Simulation summary

With r2SCAN with spin–orbit coupling, we obtain for monoclinic BaI4Yb in P2/m, #10 a SOC-induced valence-band spin splitting of 0.00 meV, a spin-splitting coefficient α_VB of 0.00 eV Å, a spin-orbit-induced spin splitting in the conduction band of 0.00 meV and a CB spin-splitting coefficient α of 0.00 eV Å.
Calculations on monoclinic Ir2Ni8Zn in C2/m, #12 with r2SCAN yield a logarithmic volume derivative of the magnetic moment of 1.42 and a hydrostatic bulk modulus of 225 GPa.
With r2SCAN, we obtain for K2Mo3As4O20 in C2/c a calculated band gap of 3.12 eV.
Calculations on monoclinic NbO4Ti in P21/c, #14 with r2SCAN+U yield a principal EFG component V_zz at the Ti site of 3.87 ×10²¹ V/m², an EFG asymmetry (Ti) of 0.13, a magnitude of e²qQ/h at the Ti site of 23.1 MHz, a Ti NQR frequency ν_NQR (highest line) of 4.94 MHz, a principal EFG component V_zz at the Nb site of -5.91 ×10²¹ V/m² and an EFG asymmetry (Nb) of 0.52.